formula; case; functional; remark; result
slab model of the tetragonal HfO2 (001) surface (P42/nmc, free-standing, 6 cation layers); indexed with a = 3.6 Å, b = 3.6 Å, c = 5.2 Å, coverage of 1 HF per 25 Å² on each surface; r²SCAN+rVV10; "not checked against measurements; the film left that phase as it relaxed, and what it became depends on the search; sensitive to the arrangement of H"; "mean bond length of OH with 2 nearest-neighbour cations at the face of higher vacuum energy 2.14 Å; ⟨q_Bader⟩ for OH coordinated by 2 cations on the higher-E_vac surface -0.67 e"
unsupported 6-cation-layer (111) slab cleaved from ferroelectric o-Hf0.5Zr0.5O2 (Pca21); c-axis polarization, Hf and Zr occupying alternate planes, 1×2 lateral cell, adsorbed OH⁻ on the positive face and H⁺ on the negative face, each at a coverage of 2 per 91 Å²; r²SCAN+rVV10; not checked against measurements; "mean bond length ⟨d⟩ between OH and its 2 cation neighbours on the face with negative bound charge 2.20 Å; average net Bader charge of 2-fold cation-coordinated OH at the negative polar surface -0.71 e"
freestanding Ga2O3 membrane with (001) faces and 6 cation layers, taken from the β polymorph (C2/m); indexing cell 12.2 × 3.0 × 5.8 Å, surface cell 2×1, HF coverage per face: 2 per 37 Å²; r²SCAN+rVV10; not checked against measurements; "average metal–OH bond length of surface μ_2-OH 1.92 Å; average Bader charge of surface OH bonded to 2 cations -0.63 e"
m-ZrO2 (001) slab in vacuum (P21/c, 6 cation layers); each surface carrying 1 added HF per 27 Å²; r²SCAN+rVV10; not checked against measurements; "average metal–OH bond length of surface μ_2-OH 2.18 Å; average Bader charge of surface OH bonded to 2 cations -0.69 e"
free-standing slab model of the anatase (I41/amd) TiO2 (001) surface containing 6 cation layers; 2×2 lateral supercell (A = 57 Å²), top and bottom surfaces each carrying 6 H2O; r²SCAN+rVV10; "not checked against measurements; some molecules are loosely bound and turn easily; sensitive to the arrangement of H"; "mean bond length of OH with 2 nearest-neighbour cations at the face of higher vacuum energy 2.05 Å; ⟨q_Bader⟩ for OH coordinated by 2 cations on the higher-E_vac surface -0.63 e; mean Bader charge of H2O bound to no cations (at the face with the higher vacuum level) 0.01 e; avg. bond length of H2O bound to 1 cation (higher-E_vac face) 2.13 Å; mean net charge per H2O from Bader analysis (bound to 1 cation, higher-vacuum-level face) 0.03 e"
unsupported (100) thin film of fluorite-structured CeO2 (Fm-3m) with 6 cation layers; each surface carrying 3 added H2O per 29 Å²; r²SCAN+rVV10; "not checked against measurements; some molecules are loosely bound and turn easily; sensitive to the arrangement of H"; "average bond length d of OH with 2 cation neighbors on the lower-vacuum-level side 2.37 Å; mean Bader charge on OH coordinated to 2 cations on the lower-vacuum-level side -0.62 e; mean Bader charge of H2O bound to no cations (at the face with the lower vacuum level) -0.02 e"
unsupported ultrathin film of alpha-phase Al2O3 (corundum, R-3c) consisting of 12 cation layers parallel to (10-10); indexed with a = 4.8 Å, b = 4.8 Å, c = 13.0 Å, coverage of 3 H2O per 62 Å² on each surface; r²SCAN+rVV10; not checked against measurements; "average metal–OH bond length of surface μ_2-OH 1.87 Å; average Bader charge of surface OH bonded to 2 cations -0.86 e; average metal–OH bond length of surface μ_3-OH 1.99 Å; average Bader charge of surface OH bonded to 3 cations -0.88 e"